Computed values

rhombohedral lead cadmium tin telluride Pb₂CdSnTe₄ (space group R3m, rhombohedral), uniaxial [0001] strain of +2% by DFT-PBEsol => lowest zone-center optical phonon frequency (negative if imaginary) 41.84 1/cm
tetragonal Ta-Cu-Ru-Rh compound Ta₈CuRuRh₂ (space group I4/mmm, tetragonal), using the Zr₈CuRuRh₂ cell parameters by DFT-PBEsol => lowest zone-center optical phonon frequency (negative if imaginary) -132.7 1/cm
Cu3N (space group Pm-3m) by PBEsol+U => lowest zone-center optical phonon frequency (negative if imaginary) 99.24 1/cm
tetragonal yttrium lutetium aluminum oxide Y₂LuAlO (space group P4/mmm, tetragonal), at p = 10 GPa by DFT-r2SCAN => lowest zone-center optical phonon frequency (negative if imaginary) 130.1 1/cm
cubic CaCs₂GeCl₆ (space group Fm3̄m, cubic) by DFT-HSE06 => lowest zone-center optical phonon frequency (negative if imaginary) 13.46 1/cm
hexagonal PtSnS₂Se₂ (space group P6̄m2, hexagonal) by r2SCAN+rVV10 => lowest zone-center optical phonon frequency (negative if imaginary) -57.03 1/cm
tetragonal cobalt niobium silicide Co₂NbSi₂ (space group I4/mmm, tetragonal), biaxial ε∥ = +2.4%, (100) plane by SevenNet-l3i5 (machine-learned potential) => lowest zone-center optical phonon frequency (negative if imaginary) 154.4 1/cm
orthorhombic AlGa₃P₂As₂ (space group Pmm2, orthorhombic), at p = 1 GPa by r2SCAN+D3(BJ) => lowest zone-center optical phonon frequency (negative if imaginary) 73.69 1/cm, mean clamped-ion dielectric constant 9.450, zero-frequency electronic refractive index (directional average) 3.074
orthorhombic Ca-Ni-Cu compound Ca₂NiCu (space group Amm2, orthorhombic) by DFT-PBEsol => lowest zone-center optical phonon frequency (negative if imaginary) 127.0 1/cm, EPC constant λ 0.132, electron mean free path λ (300 K) 18.54 nm
orthorhombic SrO₄Br₂ (space group Ccce, orthorhombic), using the SrO₄Cl₂ cell parameters by vdW-DF-cx (remark: doubtful: it relaxed to a cell whose proportions differ from the given one's by over 8%) => lowest zone-center optical phonon frequency (negative if imaginary) 51.16 1/cm
trigonal InB₂P₃ (space group P3m1, trigonal) by SevenNet-0 (machine-learned potential) => lowest zone-center optical phonon frequency (negative if imaginary) 31.32 1/cm
hexagonal Y-Ni-Cu compound YNi₃Cu₂ (space group P6/mmm, hexagonal) by HSE12s+SOC => lowest zone-center optical phonon frequency (negative if imaginary) 32.48 1/cm
trigonal iron zinc germanide Fe₂Zn₂Ge (space group P3̄m1, trigonal) by DFT-HSE06 => lowest zone-center optical phonon frequency (negative if imaginary) 28.64 1/cm
tetragonal Mg-Ta-In compound Mg₂TaIn (space group P4/mmm, tetragonal) by DFT-PBEsol => lowest zone-center optical phonon frequency (negative if imaginary) 122.8 1/cm, phonon-induced electrical resistivity parallel to the basal plane at 300 K 11.72 μΩ-cm, phonon resistivity ρph parallel to c at T = 300 K 11.40 μΩ-cm, EPC constant λ 0.143, electron mean free path λ (300 K) 17.44 nm
BaAg2Br8 (space group I422), +1% uniaxial strain along [110] by DFT-PBEsol => lowest zone-center optical phonon frequency (negative if imaginary) 34.14 1/cm
monoclinic rubidium lithium cadmium oxide RbLiCd₃O₄ (space group Cm, monoclinic) by DFT-PBEsol => lowest zone-center optical phonon frequency (negative if imaginary) 61.41 1/cm
orthorhombic magnesium zinc selenide MgZnSe₂ (space group Pmma, orthorhombic) by DFT-PBEsol => lowest zone-center optical phonon frequency (negative if imaginary) 31.13 1/cm, mean clamped-ion dielectric constant 7.104, directionally averaged lattice thermal conductivity κL at 300 K 3.323 W/(m·K), mean phonon thermal conductivity κph at 300 K, excluding phonon-isotope scattering 3.396 W/(m·K), zero-frequency electronic refractive index (directional average) 2.665
rhombohedral magnesium cadmium zinc oxide MgCdZn₃O₅ (space group R3m, rhombohedral) by PET-OMat-S+D3(BJ) (machine-learned potential) => lowest zone-center optical phonon frequency (negative if imaginary) 42.99 1/cm, directionally averaged lattice thermal conductivity κL at 300 K 15.00 W/(m·K), lattice thermal conductivity κ⊥ (normal to c) at 300 K 19.18 W/(m·K), κL,c(300 K) 6.641 W/(m·K), mean phonon thermal conductivity κph at 300 K, excluding phonon-isotope scattering 16.12 W/(m·K)
triclinic Mg-Hf-Zr compound Mg₃Hf₄Zr₂ (space group P1̄, triclinic) by DFT-PBEsol => lowest zone-center optical phonon frequency (negative if imaginary) 78.93 1/cm
tetragonal ruthenium palladium nickel germanide RuPd₂NiGe₂ (space group P4̄m2, tetragonal), uniaxial [001] strain of +1.5% by DFT-HSE06 => lowest zone-center optical phonon frequency (negative if imaginary) 82.51 1/cm
wurtzite beryllium selenide (space group P6₃mc, hexagonal), +4.5% shear, axes [11̄00] and [112̄0] by DFT-PBEsol => lowest zone-center optical phonon frequency (negative if imaginary) 92.94 1/cm, directionally averaged lattice thermal conductivity κL at 300 K 83.72 W/(m·K), lattice thermal conductivity κ⊥ (normal to c) at 300 K 84.87 W/(m·K), κL,c(300 K) 81.42 W/(m·K), mean phonon thermal conductivity κph at 300 K, excluding phonon-isotope scattering 184.4 W/(m·K)
tetragonal yttrium palladium zinc germanide YPdZnGe₂ (space group I4̄m2, tetragonal) by MACE-MPA-0 (machine-learned potential) => lowest zone-center optical phonon frequency (negative if imaginary) 38.02 1/cm
rhombohedral TlCaSeBr (space group R3m, rhombohedral) by r2SCAN+rVV10 => lowest zone-center optical phonon frequency (negative if imaginary) 52.51 1/cm
hexagonal Ni-In-Sn compound Ni₆InSn (space group P6̄m2, hexagonal) by MACE-MPA-0 (machine-learned potential) => lowest zone-center optical phonon frequency (negative if imaginary) 88.43 1/cm